Relaxed structures from a DFT study of these cases:
- a parallel bilayer of MoGe2N4 in AbBcBbA BcCaCcB stacking; sites lettered from the bottom, anions in capitals
- a parallel bilayer of MoGe2N4 midway between AbBcBbA BcCaCcB and AbBcBbA CaAbAaC stacking; sites lettered from the bottom, anions in capitals
- a parallel bilayer of MoGe2N4 in AbBcBbA AbBcBbA stacking; sites lettered from the bottom, anions in capitals
- a parallel bilayer of MoGe2N4 sliding from AbBcBbA BcCaCcB to AbBcBbA CaAbAaC stacking; sites lettered from the bottom, anions in capitals
- a parallel bilayer of MoGe2N4 with its upper layer shifted 1/6 of the cell's long diagonal from AbBcBbA AbBcBbA stacking; sites lettered from the bottom, anions in capitals
- a parallel bilayer of MoGe2N4 with its upper layer shifted 5/12 of the cell's long diagonal from AbBcBbA AbBcBbA stacking; sites lettered from the bottom, anions in capitals

They can include metastable forms, forms that only their symmetry keeps from distorting, and reference structures, such as a clean host or a free molecule. Many lattices were held, and may come from another functional.

A free-standing sheet (2 Ge, 1 Mo and 4 N atoms), relaxed in r2SCAN+rVV10 with the lattice free:
7
Lattice="2.5949 -1.4982 0 2.5949 1.4982 0 0 0 22" pbc="T T F"
N 0 0 7.336
Ge 1.73 0 7.933
N 1.73 0 9.787
Mo 3.46 0 11
N 1.73 0 12.213
Ge 1.73 0 14.067
N 0 0 14.664

A free-standing sheet (4 Ge, 2 Mo and 8 N atoms), relaxed in r2SCAN+rVV10:
14
Lattice="2.5949 -1.4982 0 2.5949 1.4982 0 0 0 32" pbc="T T F"
N 0 0 6.958
Ge 1.73 0 7.555
N 1.73 0 9.409
Mo 3.46 0 10.622
N 1.73 0 11.835
Ge 1.73 0 13.689
N 0 0 14.285
N 0 0 17.715
Ge 1.73 0 18.311
N 1.73 0 20.165
Mo 3.46 0 21.378
N 1.73 0 22.591
Ge 1.73 0 24.445
N 0 0 25.042

A free-standing sheet (4 Ge, 2 Mo and 8 N atoms), relaxed in r2SCAN+rVV10 with the layers' lateral shift held:
14
Lattice="2.5949 -1.4982 0 2.5949 1.4982 0 0 0 32" pbc="T T F"
N 0.02 0 7.101
Ge 1.75 0 7.698
N 1.738 0 9.553
Mo 3.465 0 10.766
N 1.731 0 11.978
Ge 1.704 0 13.832
N 5.162 0 14.427
N 0.891 0 17.572
Ge 2.62 0 18.168
N 2.595 0 20.022
Mo 4.321 0 21.234
N 2.588 0 22.447
Ge 2.575 0 24.302
N 0.845 0 24.899

A free-standing sheet (4 Ge, 2 Mo and 8 N atoms), relaxed in r2SCAN+rVV10:
14
Lattice="2.5949 -1.4982 0 2.5949 1.4982 0 0 0 32" pbc="T T F"
N 0 0 7.255
Ge 1.73 0 7.852
N 1.73 0 9.707
Mo 3.46 0 10.92
N 1.73 0 12.133
Ge 1.73 0 13.987
N 0 0 14.579
N 1.73 0 17.42
Ge 3.46 0 18.014
N 3.46 0 19.868
Mo 0 0 21.081
N 3.46 0 22.293
Ge 3.46 0 24.148
N 1.73 0 24.745

A free-standing sheet (4 Ge, 2 Mo and 8 N atoms), relaxed in r2SCAN+rVV10 with the layers' lateral shift held:
14
Lattice="2.5949 -1.4982 0 2.5949 1.4982 0 0 0 32" pbc="T T F"
N 5.178 0 7.231
Ge 1.718 0 7.827
N 1.726 0 9.682
Mo 3.458 0 10.895
N 1.73 0 12.107
Ge 1.745 0 13.961
N 0.015 0 14.554
N 2.149 0 17.445
Ge 3.88 0 18.039
N 3.892 0 19.893
Mo 0.434 0 21.105
N 3.896 0 22.318
Ge 3.903 0 24.173
N 2.173 0 24.77

A free-standing sheet (4 Ge, 2 Mo and 8 N atoms), relaxed in r2SCAN+rVV10 with the layers' lateral shift held:
14
Lattice="2.5949 -1.4982 0 2.5949 1.4982 0 0 0 32" pbc="T T F"
N 5.188 0 7.202
Ge 1.728 0 7.8
N 1.729 0 9.654
Mo 3.459 0 10.867
N 1.729 0 12.08
Ge 1.733 0 13.934
N 0.002 0 14.528
N 2.597 0 17.472
Ge 4.328 0 18.066
N 4.324 0 19.92
Mo 0.864 0 21.133
N 4.324 0 22.346
Ge 4.323 0 24.2
N 2.593 0 24.798

A free-standing sheet (2 Ge, 1 Mo and 4 N atoms), relaxed in r2SCAN+rVV10:
7
Lattice="2.5949 -1.4982 0 2.5949 1.4982 0 0 0 32" pbc="T T F"
N 0 0 12.336
Ge 1.73 0 12.933
N 1.73 0 14.787
Mo 3.46 0 16
N 1.73 0 17.213
Ge 1.73 0 19.067
N 0 0 19.664

A free-standing sheet (2 Ge, 1 Mo and 4 N atoms), relaxed in r2SCAN+rVV10:
7
Lattice="2.5767 -1.4982 0 2.5767 1.4982 0 0 0 22" pbc="T T F"
N 5.148 0 7.328
Ge 1.717 0 7.931
N 1.722 0 9.785
Mo 3.441 0 11
N 1.722 0 12.215
Ge 1.717 0 14.069
N 5.148 0 14.672

A free-standing sheet (2 Ge, 1 Mo and 4 N atoms), relaxed in r2SCAN+rVV10:
7
Lattice="2.6131 -1.4982 0 2.6131 1.4982 0 0 0 22" pbc="T T F"
N 0.005 0 7.344
Ge 1.743 0 7.935
N 1.738 0 9.79
Mo 3.479 0 11
N 1.738 0 12.21
Ge 1.743 0 14.065
N 0.005 0 14.656

A free-standing sheet (2 Ge, 1 Mo and 4 N atoms), relaxed in rev-vdW-DF2 with the lattice free:
7
Lattice="2.6067 -1.505 0 2.6067 1.505 0 0 0 22" pbc="T T F"
N 0 0 7.31
Ge 1.738 0 7.92
N 1.738 0 9.789
Mo 3.476 0 11
N 1.738 0 12.211
Ge 1.738 0 14.08
N 0 0 14.69

A free-standing sheet (4 Ge, 2 Mo and 8 N atoms), relaxed in rev-vdW-DF2:
14
Lattice="2.6067 -1.505 0 2.6067 1.505 0 0 0 32" pbc="T T F"
N 0 0 6.89
Ge 1.738 0 7.501
N 1.738 0 9.369
Mo 3.476 0 10.581
N 1.738 0 11.792
Ge 1.738 0 13.661
N 0 0 14.272
N 0 0 17.728
Ge 1.738 0 18.339
N 1.738 0 20.208
Mo 3.476 0 21.419
N 1.738 0 22.631
Ge 1.738 0 24.499
N 0 0 25.11

A free-standing sheet (4 Ge, 2 Mo and 8 N atoms), relaxed in rev-vdW-DF2 with the layers' lateral shift held:
14
Lattice="2.6067 -1.505 0 2.6067 1.505 0 0 0 32" pbc="T T F"
N 0.013 0 7.023
Ge 1.751 0 7.633
N 1.743 0 9.502
Mo 3.479 0 10.713
N 1.739 0 11.925
Ge 1.72 0 13.793
N 5.195 0 14.403
N 0.887 0 17.596
Ge 2.623 0 18.207
N 2.606 0 20.075
Mo 4.341 0 21.287
N 2.602 0 22.498
Ge 2.594 0 24.367
N 0.856 0 24.977

A free-standing sheet (4 Ge, 2 Mo and 8 N atoms), relaxed in rev-vdW-DF2:
14
Lattice="2.6067 -1.505 0 2.6067 1.505 0 0 0 32" pbc="T T F"
N 0 0 7.178
Ge 1.738 0 7.789
N 1.738 0 9.657
Mo 3.476 0 10.869
N 1.738 0 12.08
Ge 1.738 0 13.948
N 0 0 14.557
N 1.738 0 17.442
Ge 3.476 0 18.052
N 3.476 0 19.92
Mo 0 0 21.132
N 3.476 0 22.343
Ge 3.476 0 24.212
N 1.738 0 24.822

A free-standing sheet (4 Ge, 2 Mo and 8 N atoms), relaxed in rev-vdW-DF2 with the layers' lateral shift held:
14
Lattice="2.6067 -1.505 0 2.6067 1.505 0 0 0 32" pbc="T T F"
N 5.208 0 7.153
Ge 1.732 0 7.763
N 1.735 0 9.632
Mo 3.474 0 10.843
N 1.737 0 12.054
Ge 1.746 0 13.923
N 0.009 0 14.532
N 2.165 0 17.468
Ge 3.904 0 18.078
N 3.91 0 19.946
Mo 0.436 0 21.157
N 3.912 0 22.368
Ge 3.915 0 24.237
N 2.177 0 24.847

A free-standing sheet (4 Ge, 2 Mo and 8 N atoms), relaxed in rev-vdW-DF2 with the layers' lateral shift held:
14
Lattice="2.6067 -1.505 0 2.6067 1.505 0 0 0 32" pbc="T T F"
N 0 0 7.124
Ge 1.737 0 7.735
N 1.737 0 9.603
Mo 3.475 0 10.815
N 1.737 0 12.026
Ge 1.74 0 13.894
N 0.001 0 14.504
N 2.608 0 17.496
Ge 4.346 0 18.106
N 4.344 0 19.974
Mo 0.868 0 21.185
N 4.344 0 22.397
Ge 4.344 0 24.265
N 2.606 0 24.876

A free-standing sheet (2 Ge, 1 Mo and 4 N atoms), relaxed in rev-vdW-DF2:
7
Lattice="2.6067 -1.505 0 2.6067 1.505 0 0 0 32" pbc="T T F"
N 0 0 12.31
Ge 1.738 0 12.92
N 1.738 0 14.789
Mo 3.476 0 16
N 1.738 0 17.211
Ge 1.738 0 19.08
N 0 0 19.69

A free-standing sheet (2 Ge, 1 Mo and 4 N atoms), relaxed in rev-vdW-DF2:
7
Lattice="2.5885 -1.505 0 2.5885 1.505 0 0 0 22" pbc="T T F"
N 5.172 0 7.302
Ge 1.725 0 7.918
N 1.729 0 9.786
Mo 3.456 0 11
N 1.729 0 12.214
Ge 1.725 0 14.082
N 5.172 0 14.698

A free-standing sheet (2 Ge, 1 Mo and 4 N atoms), relaxed in rev-vdW-DF2:
7
Lattice="2.625 -1.505 0 2.625 1.505 0 0 0 22" pbc="T T F"
N 0.005 0 7.317
Ge 1.751 0 7.922
N 1.746 0 9.791
Mo 3.495 0 11
N 1.746 0 12.209
Ge 1.751 0 14.078
N 0.005 0 14.683

A free-standing sheet (2 Ge, 1 Mo and 4 N atoms), relaxed in optB86b-vdW with the lattice free:
7
Lattice="2.6042 -1.5035 0 2.6042 1.5035 0 0 0 22" pbc="T T F"
N 0 0 7.308
Ge 1.736 0 7.921
N 1.736 0 9.788
Mo 3.472 0 11
N 1.736 0 12.212
Ge 1.736 0 14.079
N 0 0 14.692

A free-standing sheet (4 Ge, 2 Mo and 8 N atoms), relaxed in optB86b-vdW:
14
Lattice="2.6042 -1.5035 0 2.6042 1.5035 0 0 0 32" pbc="T T F"
N 0 0 6.9
Ge 1.736 0 7.513
N 1.736 0 9.38
Mo 3.472 0 10.592
N 1.736 0 11.804
Ge 1.736 0 13.671
N 0 0 14.285
N 0 0 17.715
Ge 1.736 0 18.329
N 1.736 0 20.196
Mo 3.472 0 21.408
N 1.736 0 22.62
Ge 1.736 0 24.487
N 0 0 25.1

A free-standing sheet (4 Ge, 2 Mo and 8 N atoms), relaxed in optB86b-vdW with the layers' lateral shift held:
14
Lattice="2.6042 -1.5035 0 2.6042 1.5035 0 0 0 32" pbc="T T F"
N 0.014 0 7.031
Ge 1.75 0 7.644
N 1.742 0 9.511
Mo 3.476 0 10.723
N 1.737 0 11.935
Ge 1.717 0 13.802
N 5.188 0 14.415
N 0.888 0 17.585
Ge 2.622 0 18.198
N 2.603 0 20.065
Mo 4.337 0 21.277
N 2.599 0 22.489
Ge 2.59 0 24.356
N 0.854 0 24.969

A free-standing sheet (4 Ge, 2 Mo and 8 N atoms), relaxed in optB86b-vdW:
14
Lattice="2.6042 -1.5035 0 2.6042 1.5035 0 0 0 32" pbc="T T F"
N 0 0 7.189
Ge 1.736 0 7.802
N 1.736 0 9.669
Mo 3.472 0 10.881
N 1.736 0 12.093
Ge 1.736 0 13.959
N 0 0 14.57
N 1.736 0 17.428
Ge 3.472 0 18.041
N 3.472 0 19.907
Mo 0 0 21.119
N 3.472 0 22.331
Ge 3.472 0 24.198
N 1.736 0 24.811

A free-standing sheet (4 Ge, 2 Mo and 8 N atoms), relaxed in optB86b-vdW with the layers' lateral shift held:
14
Lattice="2.6042 -1.5035 0 2.6042 1.5035 0 0 0 32" pbc="T T F"
N 5.202 0 7.158
Ge 1.73 0 7.771
N 1.733 0 9.638
Mo 3.47 0 10.85
N 1.735 0 12.062
Ge 1.745 0 13.929
N 0.009 0 14.54
N 2.162 0 17.459
Ge 3.9 0 18.071
N 3.906 0 19.938
Mo 0.435 0 21.15
N 3.908 0 22.362
Ge 3.912 0 24.229
N 2.176 0 24.842

A free-standing sheet (4 Ge, 2 Mo and 8 N atoms), relaxed in optB86b-vdW with the layers' lateral shift held:
14
Lattice="2.6042 -1.5035 0 2.6042 1.5035 0 0 0 32" pbc="T T F"
N 5.208 0 7.136
Ge 1.736 0 7.749
N 1.735 0 9.616
Mo 3.472 0 10.828
N 1.735 0 12.04
Ge 1.738 0 13.906
N 0.001 0 14.519
N 2.605 0 17.481
Ge 4.342 0 18.094
N 4.34 0 19.96
Mo 0.867 0 21.172
N 4.34 0 22.384
Ge 4.34 0 24.251
N 2.604 0 24.864

A free-standing sheet (2 Ge, 1 Mo and 4 N atoms), relaxed in optB86b-vdW:
7
Lattice="2.6042 -1.5035 0 2.6042 1.5035 0 0 0 32" pbc="T T F"
N 0 0 12.308
Ge 1.736 0 12.921
N 1.736 0 14.788
Mo 3.472 0 16
N 1.736 0 17.212
Ge 1.736 0 19.079
N 0 0 19.692

A free-standing sheet (2 Ge, 1 Mo and 4 N atoms), relaxed in optB86b-vdW:
7
Lattice="2.5859 -1.5035 0 2.5859 1.5035 0 0 0 22" pbc="T T F"
N 5.167 0 7.3
Ge 1.723 0 7.919
N 1.728 0 9.785
Mo 3.453 0 11
N 1.728 0 12.215
Ge 1.723 0 14.081
N 5.167 0 14.7

A free-standing sheet (2 Ge, 1 Mo and 4 N atoms), relaxed in optB86b-vdW:
7
Lattice="2.6224 -1.5035 0 2.6224 1.5035 0 0 0 22" pbc="T T F"
N 0.005 0 7.316
Ge 1.749 0 7.923
N 1.744 0 9.791
Mo 3.492 0 11
N 1.744 0 12.209
Ge 1.749 0 14.077
N 0.005 0 14.684

A free-standing sheet (2 Ge, 1 Mo and 4 N atoms), relaxed in LDA with the lattice free:
7
Lattice="2.5797 -1.4894 0 2.5797 1.4894 0 0 0 22" pbc="T T F"
N 0 0 7.36
Ge 1.72 0 7.954
N 1.72 0 9.803
Mo 3.44 0 11
N 1.72 0 12.197
Ge 1.72 0 14.046
N 0 0 14.64

A free-standing sheet (4 Ge, 2 Mo and 8 N atoms), relaxed in LDA:
14
Lattice="2.5797 -1.4894 0 2.5797 1.4894 0 0 0 32" pbc="T T F"
N 0 0 6.935
Ge 1.72 0 7.529
N 1.72 0 9.377
Mo 3.44 0 10.575
N 1.72 0 11.772
Ge 1.72 0 13.621
N 0 0 14.215
N 0 0 17.785
Ge 1.72 0 18.379
N 1.72 0 20.228
Mo 3.44 0 21.425
N 1.72 0 22.623
Ge 1.72 0 24.471
N 0 0 25.065

A free-standing sheet (4 Ge, 2 Mo and 8 N atoms), relaxed in LDA with the layers' lateral shift held:
14
Lattice="2.5797 -1.4894 0 2.5797 1.4894 0 0 0 32" pbc="T T F"
N 0.01 0 7.106
Ge 1.73 0 7.701
N 1.724 0 9.549
Mo 3.442 0 10.747
N 1.721 0 11.944
Ge 1.706 0 13.792
N 5.145 0 14.386
N 0.874 0 17.614
Ge 2.593 0 18.208
N 2.579 0 20.056
Mo 4.297 0 21.254
N 2.576 0 22.451
Ge 2.57 0 24.3
N 0.85 0 24.894

A free-standing sheet (4 Ge, 2 Mo and 8 N atoms), relaxed in LDA:
14
Lattice="2.5797 -1.4894 0 2.5797 1.4894 0 0 0 32" pbc="T T F"
N 0 0 7.298
Ge 1.72 0 7.892
N 1.72 0 9.741
Mo 3.44 0 10.938
N 1.72 0 12.136
Ge 1.72 0 13.984
N 0 0 14.576
N 1.72 0 17.423
Ge 3.44 0 18.016
N 3.44 0 19.865
Mo 0 0 21.062
N 3.44 0 22.26
Ge 3.44 0 24.108
N 1.72 0 24.702

A free-standing sheet (4 Ge, 2 Mo and 8 N atoms), relaxed in LDA with the layers' lateral shift held:
14
Lattice="2.5797 -1.4894 0 2.5797 1.4894 0 0 0 32" pbc="T T F"
N 5.154 0 7.263
Ge 1.714 0 7.857
N 1.717 0 9.706
Mo 3.438 0 10.903
N 1.719 0 12.101
Ge 1.728 0 13.949
N 0.008 0 14.541
N 2.143 0 17.458
Ge 3.864 0 18.051
N 3.87 0 19.899
Mo 0.431 0 21.097
N 3.871 0 22.295
Ge 3.875 0 24.143
N 2.155 0 24.737

A free-standing sheet (4 Ge, 2 Mo and 8 N atoms), relaxed in LDA with the layers' lateral shift held:
14
Lattice="2.5797 -1.4894 0 2.5797 1.4894 0 0 0 32" pbc="T T F"
N 5.159 0 7.239
Ge 1.719 0 7.833
N 1.719 0 9.681
Mo 3.439 0 10.879
N 1.719 0 12.076
Ge 1.722 0 13.925
N 0.001 0 14.518
N 2.581 0 17.482
Ge 4.301 0 18.075
N 4.299 0 19.924
Mo 0.859 0 21.121
N 4.299 0 22.319
Ge 4.299 0 24.167
N 2.579 0 24.761

A free-standing sheet (2 Ge, 1 Mo and 4 N atoms), relaxed in LDA:
7
Lattice="2.5797 -1.4894 0 2.5797 1.4894 0 0 0 32" pbc="T T F"
N 0 0 12.36
Ge 1.72 0 12.954
N 1.72 0 14.803
Mo 3.44 0 16
N 1.72 0 17.197
Ge 1.72 0 19.046
N 0 0 19.64

A free-standing sheet (2 Ge, 1 Mo and 4 N atoms), relaxed in LDA:
7
Lattice="2.5616 -1.4894 0 2.5616 1.4894 0 0 0 22" pbc="T T F"
N 5.118 0 7.352
Ge 1.707 0 7.952
N 1.712 0 9.8
Mo 3.421 0 11
N 1.712 0 12.2
Ge 1.707 0 14.048
N 5.118 0 14.648

A free-standing sheet (2 Ge, 1 Mo and 4 N atoms), relaxed in LDA:
7
Lattice="2.5978 -1.4894 0 2.5978 1.4894 0 0 0 22" pbc="T T F"
N 0.005 0 7.368
Ge 1.733 0 7.956
N 1.728 0 9.805
Mo 3.459 0 11
N 1.728 0 12.195
Ge 1.733 0 14.044
N 0.005 0 14.632

A free-standing sheet (4 Ge, 2 Mo and 8 N atoms), relaxed in r2SCAN+rVV10 with the layers' lateral shift held:
14
Lattice="2.5949 -1.4982 0 2.5949 1.4982 0 0 0 32" pbc="T T F"
N 2.594 1.478 7.174
Ge 1.729 -0.02 7.771
N 1.729 -0.007 9.625
Mo 3.459 -0.004 10.838
N 1.729 -0.001 12.051
Ge 1.733 0.025 13.905
N 2.597 -1.472 14.499
N 2.597 0.348 17.501
Ge 4.327 0.349 18.095
N 4.324 0.375 19.949
Mo 0.864 0.379 21.162
N 4.324 0.381 22.375
Ge 4.324 0.395 24.229
N 2.594 0.395 24.826
